PBEsol run on orthorhombic Co3Cu2 (space group Fmmm), pressurized to 5 GPa finished: total magnetic moment per atom = 0.97 μB per atom
HSEsol run on orthorhombic PbSnIn2Au8Sb4 (space group Cmmm) finished: atomic volume = 22.6 Å3/atom
LAK run on tetragonal Al3CoRh2 (space group P4/mmm) finished: total magnetic moment per atom = 0.09 μB per atom
HSE06 run on rhombohedral ordered SrSi0.5Ge0.5H6 (space group R-3m) finished: electron band mass = 0.31 m0